Calculated properties

compound & symmetry & case & theory & remark & result \\
\hline
Y2Si2O7 glass & - & reaction Y-O + NH3 → Y-NH2 + H-O of one molecule with one Y-O bond, at one 2.39 Å bond picked for a low transition state, with the attacked Y bonded to 8 O, and the leaving O to 1 Si and 2 Y at angles of 92° and 112° to the bond, with the molecule beside it, before it reacts & r²SCAN+rVV10 & a learned potential made the glass; other bonds change too & Y–O distance for the scissile bond (attacked to departing atom) 2.81 Å; distance between the attacked Y and the N of the molecule 2.51 Å; distance between the attacking molecule's nitrogen and the transferring hydrogen 1.02 Å; O···H distance (leaving atom to transferred atom) 2.01 Å \\
β-Si3N4(0001) with 6.0 NH2 and 6.0 NH per nm² & - & reaction N-Ta(NH2)2(NMe2)2* + NH3 → N-Ta(NH2)3(NMe2)* + HNMe2 (co-reactant's ligand exchange; following N-H* + Ta(NMe2)5 → N-Ta(NMe2)4* + HNMe2 and then N-Ta(NMe2)4* + NH3 → N-Ta(NH2)(NMe2)3* + HNMe2 and then N-Ta(NH2)(NMe2)3* + NH3 → N-Ta(NH2)2(NMe2)2* + HNMe2; the grafted Ta is bonded to one NH of the surface), 1.50 nm² cell & r²SCAN+rVV10 & - & calculated E_LUMO − E_HOMO of the thin slab before the step (surface states counted) 3.31 eV; calculated transition-state bandgap of the thin slab with surface states included 3.21 eV; calculated electronic gap of the thin slab model with its surface states following the reaction and release of any volatile product 3.21 eV \\
reactant complex of the gas-phase abstraction SiH(N(CH3)2)3 + OH → SiH(N(CH2)(CH3))(N(CH3)2)2 + H2O & - & S = 1/2 & ωB97X-D3(BJ) & - & C-H bond length (bond that breaks during the reaction) 1.10 Å; Mayer bond order of the C–H bond broken in the reaction 0.95; d(O–H) for the bond formed by the reaction 2.21 Å; Mayer bond order for the oxygen–hydrogen bond established in the course of the reaction 0.00 \\
BN & F-43m, No. 216 & C(B)-O(N) associate, charge +1, spin 1/2, about C3v symmetry, nucleus: O with 3 B at 1.53 Å, part of the defect, 2.16 Å from the atom with the most spin & DD-PBE0 on HSE06 geometries & - & Fermi contact hyperfine coupling a_iso of ¹⁷O -109 MHz; A_dip(¹⁷O) (A∥ = A_iso + 2A_dip) -13.4 MHz; ¹⁷O NQCC 7.58 MHz; integrated spin magnetization in the atom's Voronoi volume 0.082 electrons \\
gallium nitride GaN & - & Cd(Ga)-Vac(Ga) associate, overall spin moment 1 μB when the defect charge is +1, 0 μB when it is 0 & hybrid DFT (HSE06) & the same atoms are lower as another defect; such values missed their lab check & structural relaxation energy of the q = +1 state from the atomic positions of the q = 0 state 0.54 eV; Huang–Rhys factor in charge state +1, starting from the geometry of charge state 0 14; effective vibrational energy ħΩ of the charge +1 state along the +1/0 configuration coordinate 33 meV; structural relaxation energy of the q = 0 state from the atomic positions of the q = +1 state 0.68 eV; Huang–Rhys factor in charge state 0, starting from the geometry of charge state +1 17; effective vibrational energy ħΩ of the charge 0 state along the +1/0 configuration coordinate 36 meV \\
Al(CH3)3(ads) → Al(CH3)2(ads) + CH3(ads) on the Al-terminated (100) surface of RuAl at a PF3 precoverage of 1.9 nm⁻² & - & A = 1.07 nm² & rev-vdW-DF2 & this method puts whole depositions too far uphill; an adsorbed state may be short-lived & ΔE_r (each adsorbed species calculated separately) 0.37 eV \\
bulk SrF2 & Fm-3m & etch reaction SrF2(s) + Hdmae(g) → SrF(dmae)(g) + HF(g) (dmae = 2-dimethylaminoethoxide) & ωB97M-V//r²SCAN+rVV10 & only r2SCAN+rVV10 has a lab check's verdict & overall ΔE per removed atom 4.92 eV \\
added sulfur atom in amorphous Ti37Al27C36 & - & in one cell, at the highest saddle of the easiest endless path, with nearby atoms Al 2.24, Al 2.25, Al 2.35, Ti 3.14, Ti 3.14, Ti 3.28 Å away, without zero-point energy & RPBE on rescaled r²SCAN geometries & not checked against measurements; a cell of the glass isn't fully settled; the settled glass's own saddles weren't calculated, which makes the barrier unsure; for H in metallic glasses such barriers are mostly above the measured ones; a learned potential made the glass & overall activation barrier per atom for permeation from triplet S2 in the gas phase 0.24 eV \\
CO loss from adsorbed Rh(hfac)(CO)2, Rh(hfac)(CO)2* → Rh(hfac)(CO)* + CO*, on Rh(211) at an O precoverage of 5.6 nm⁻² & - & 1.78 nm² cell, hfac: hexafluoroacetylacetonate & RPBE//rev-vdW-DF2 & - & E_TS relative to the gas-phase reactant 0.47 eV \\
amorphous 3:2:1 indium-gallium-zinc oxide & - & Zn atom (neighbours O at 1.87, 1.94, 2.05 and 2.14 Å; nearest metal Ga at 2.91 Å; 2.15 Å from the defect) at an O vacancy with one H 3.1 Å away (charge 0; as H on metal; the missing O was bonded to 2 In and 2 Ga; the metals nearest to the vacant site are Zn at 2.2 Å, In at 2.2 Å, In at 2.3 Å, In at 2.5 Å and Ga at 3.6 Å) & DFT (r2SCAN) & not checked against measurements; a learned potential made the glass; it may ionize in a larger cell; the isotropic part lacks core polarization; this form is never the stable one in HSE06 & ⁶⁷Zn isotropic hyperfine parameter A_iso 16.7 MHz; ⁶⁷Zn hyperfine principal value (smallest in magnitude) 13.3 MHz; ⁶⁷Zn hyperfine coupling A_yy (intermediate-magnitude principal value) 17.1 MHz; ⁶⁷Zn hyperfine tensor eigenvalue of greatest magnitude 19.5 MHz \\
ZrSiO4 & I4_1/amd, No. 141 & Vac(Si)-H(i) associate, charge -3, C1 but nearly Cs symmetry, local vibrational mode: the only one, mainly a stretch of O-H & DFT (r2SCAN) & the neighbours' giving way would lower it by roughly 1% & 1D anharmonic fundamental frequency along this mode 3234 cm⁻¹; anharmonic wavenumber of the first overtone 6223 cm⁻¹; anharmonic fundamental wavenumber with deuterium substituted for hydrogen 2402 cm⁻¹; hydrogen-to-deuterium ratio of anharmonic vibrational wavenumbers 1.346; (ν_anh − ν_harm)/ν_harm -6.5 % \\
clean Cu2O(111) & - & C atom (in C13H17HfO; bonded to 3 H and O) of reacted Hf(MeCp)2Me(OMe) (split into C13H17HfO (on O) and CH3 (on Cu)), coverage 0.81 × 10¹⁴ cm⁻² & PBEsol ΔSCF on r²SCAN+rVV10 geometries & not checked against measurements; another termination may be more stable; the surface is metastable, as it has a lower form; includes a rearrangement of the slab; other products may be lower & core-level C 1s binding-energy shift (relative to C bonded to 3 H and O in gaseous Hf(MeCp)2Me(OMe)) -0.41 eV \\
Al3Sc & Pm-3m & randomly placed Cu atoms on Al sites, 5.8 per 100 lattice sites, or 8% of the Al sites, atoms at rest, averaged over directions & LDA + Kubo-Greenwood on PBEsol geometries & - & ρ_0 23.2 μΩ cm; specific residual resistivity of the defects ρ_0/c 4.0 μΩ cm per % of sites \\
SiO2(101) (α-cristobalite, single SiOH: 4.9 nm⁻²) & - & C atom (in C12H29O4Zr; bonded to 3 H and C; one of 8 alike) of reacted Zr(OiPr)4 (turned into C12H29O4Zr (with H from the slab, on O)), coverage 0.61 × 10¹⁴ cm⁻² & PBEsol ΔSCF on r²SCAN+rVV10 geometries & not checked against measurements; other products may be lower & core-level C 1s binding-energy shift (relative to C bonded to 3 H and C in gaseous Zr(OiPr)4) -0.37 eV \\
wet-etch step in which aqueous OH⁻ breaks the In-P bond of the InP cluster model In(OH)2(H2O)-PH2 & - & no added explicit waters, c(etchant) = 1 mol dm⁻³, via hydrolysis & LC-ωPBE-D3(BJ)/SMD//B3LYP-D4 & this method missed its lab check; the metal has fewer neighbors than in many solids, so may react far more easily than its film; the metal may hold too few waters; with so few waters the barrier may be far off; ωB97M-V's barriers on metals are below measured ones & ΔG‡ at 25 °C (maximum rise in G from the reactants or any prior minimum) 105.7 kJ mol⁻¹; log10 k (Eyring, per bond, k in s⁻¹, 25 °C, 1 M etchant) -5.7 \\
c-In2O3 & - & Zr(In)-F(i) associate, defect charge +1, S = 1/2, In position (6 × O, d_avg = 2.19 Å), ~C1 point symmetry & hybrid DFT (HSE06) & a lower, rearranged state exists & N↑ − N↓ summed over all F atoms 0.07 electrons; N↑ − N↓ summed over all In atoms -0.01 electrons; N↑ − N↓ summed over all O atoms 0.96 electrons; N↑ − N↓ summed over all Zr atoms -0.01 electrons \\
Mg_2 on H-terminated Si(100)-(2×1), one H per dimer atom & - & most stable configuration found, no reaction with the surface & r²SCAN+rVV10 & this method missed its lab check; the intact adatom is only metastable & energy per atom to break the cluster up completely into isolated adatoms on the surface 0.17 eV; E_(N−1) + E_1 − E_N (adsorbed clusters and isolated adatom) 0.34 eV \\
third transition state in the aqueous oxidation of the Si-Si bond of Si(OH)3-SiH2OH (a cluster model of silicon) by H2O2 & - & 3 further explicit waters, etchant at 1 mol/L, multistep oxidation; at this point: Si-O forms, Si-Si breaks, O-O breaks and 2 H transfers & ωB97M-V/SMD//B3LYP-D4 & - & WBI(Si–Si_leaving) 0.61; central Si atomic charge (IAO) 1.58 e; net atomic charge of the leaving Si from IAO population analysis 0.79 e \\
near-interface V_Ga, fully strained (pseudomorphic) Al0.25Ga0.75N on GaN(0001) & - & 3.6 Å into GaN from interface 1, Ga-face GaN (0001) / Al0.25Ga0.75N, 4-fold N coordination & hybrid DFT (HSE06) & one site in one model & total spin moment in charge state -1 2 μ_B; shortest distance between N atoms on opposite sides of the vacancy, charge state -1 3.42 Å; largest Hirshfeld-projected spin on any one atom, an N atom, charge state -1 0.74 μ_B \\
reaction RuO(cymene)* → Ru(cymene)* + O* on Ru(10-15) precovered with 8.9 O per nm² & - & 1.69 nm² cell, cymene: p-cymene & RPBE//rev-vdW-DF2 & the layer has a lower arrangement that the search missed; the search may have missed a lower arrangement of the layer; the clean surface was searched harder than the layer; it binds differently on the clean surface; the clean surface's cell may differ in width; the top lies below the separated reactants or products & E_TS(covered) − E_TS(clean), both relative to the gas phase 0.92 eV \\
rutile GeO2 & P4_2/mnm, No. 136 & oxygen monovacancy (V_O), zero net charge & r²SCAN + T-matrix & not checked against measurements; a lower structure may have been missed; this charge state may not be the stable one & lowest resonance frequency of phonon scattering from scattering phase shifts, sharp and broad resonances alike 3.1 THz \\
gaseous Et2S2 & - & name: diethyl disulfide & G0W0@ωB97X-D3(BJ)//ωB97X-D3(BJ) & not checked against measurements & binding energy of occupied level 13, counted from the highest, with levels of like energy grouped 20.3 eV; binding energy of occupied level 14, counted from the highest, with levels of like energy grouped 21.4 eV; binding energy of occupied level 15, counted from the highest, with levels of like energy grouped 23.2 eV; binding energy of occupied level 16, counted from the highest, with levels of like energy grouped 24.9 eV; binding energy of occupied level 17, counted from the highest, with levels of like energy grouped 25.6 eV \\
indium antimonide InSb & - & Ni(i) center & DD-RSH-CAM & a lower state may be missing; a further charge may be stable; this method missed its lab check & lower end of the stable charge-state range 0.00 e \\
Ni(iPr-dad)2 adsorbed on Ni/Si-terminated NiSi(010) (axes b < a < c) & - & iPr-dad: 1,4-diisopropyl-1,4-diazabutadiene & optB88-vdW//rev-vdW-DF2 & the same calculation in rev-vdW-DF2 missed its lab check on binding energies & harmonic free energy of adsorption at 10 Pa and 200 °C -1.72 eV; harmonic free energy of adsorption at 10 Pa and 300 °C -1.37 eV; harmonic free energy of adsorption at 10 Pa and 400 °C -1.03 eV \\
activated complex in the gas-phase protolytic reaction between IrF6 and PH3 that yields Ir(PH2)F5 and HF & - & quartet path, step 2 of 2 & ωB97X-D3(BJ) & - & d(H–F) for the bond formed by the reaction 0.96 Å; Mayer bond order for the hydrogen–fluorine bond established in the course of the reaction 0.85 \\
amorphous indium gallium oxide with an atomic In:Ga ratio of 1:1 & - & O atom (bonded to 3 Ga; 2.48 Å from the defect) at an O vacancy holding two H (charge +2; as one H on metal and a hydroxyl; the missing O was bonded to 2 In and 2 Ga; nearest metals Ga at 2.0 Å, In at 2.3 Å, Ga at 2.3 Å, In at 3.0 Å and In at 3.3 Å) & DFT (r2SCAN) & such values missed their lab check; a learned potential made the glass & oxygen-17 quadrupolar coupling C_Q 5.89 MHz; electric-field-gradient (EFG) asymmetry η 0.21 \\
a shorted capacitor of polar (Pca21) Hf0.5Zr0.5O2 (001) between N-ended TiN(111) electrodes & - & 8 cation planes thick, ordered alloy, rock-salt TiN strained to fit the film, abrupt single-domain model, polarization counted from cubic fluorite, with 1/2 H added for each outermost cation at its top interface, polarized toward the top interface, at the interface that the polarization points toward & r²SCAN+rVV10 & not checked against measurements; an electrode reconstructed; the film reconstructed here & area-normalised count of contacts from film hafnium to electrode titanium 10.1 per nm²; shortest Hf(film)–Ti(electrode) distance 3.42 Å; average Hf(film)–Ti(electrode) contact distance 3.60 Å \\
adsorbed Li atom (Li_ad) on free-standing monolayer 1T-HfS2 & - & - & hybrid DFT (HSE06) & depends on the cell's size; not checked against measurements & ΔH_f(q = 0) vs bcc Li -1.03 eV \\
gallium antimonide GaSb & F-43m, No. 216 & pure shear stress on the (111) plane in the [1-10] direction & RPBE & - & Cauchy shear stress at 1.4% shear strain 0.33 GPa; Cauchy shear stress at 3.5% shear strain 0.82 GPa; Cauchy shear stress at 7% shear strain 1.59 GPa; Cauchy shear stress at 10.5% shear strain 2.30 GPa; Cauchy shear stress at 14% shear strain 2.92 GPa; Cauchy shear stress at 17.5% shear strain 3.37 GPa \\
clean Mo(110) surface after addition of 10.7 F/nm² & - & recoil ejection of F from the surface, 5.576 eV F recoil perpendicular to and away from the surface, outermost site, 2 F–Mo surface bonds, cell area 0.84 nm², 0 K, one run & r²SCAN molecular dynamics & - & F kinetic energy perpendicular to the surface at 7.44 fs 4.34 eV; F kinetic energy perpendicular to the surface at 16.38 fs 2.72 eV; F kinetic energy perpendicular to the surface at 25.77 fs 1.72 eV; F kinetic energy perpendicular to the surface at 40.13 fs 1.08 eV; F kinetic energy perpendicular to the surface at 57.38 fs 0.91 eV \\
inward diffusion of B at the W(110) surface & - & 1.8 B atoms/nm², from its most stable site on the surface to that up to 2.15 Å deep & r²SCAN+rVV10 on rescaled rev-vdW-DF2 geometries & not checked against measurements; a lower route may have been missed & E_a (overall, without ZPE) 2.79 eV \\
one Br atom on free-standing graphene with a four-atom hole (one C and its three neighbours) & - & where it lands & r²SCAN+rVV10 & - & highest harmonic wavenumber of the guest with the sheet frozen 172 cm⁻¹ \\